We ran PBE0 on carbon dioxide (CO2) (Cmce) and found that its calculated minimum direct band gap is 9.834 eV.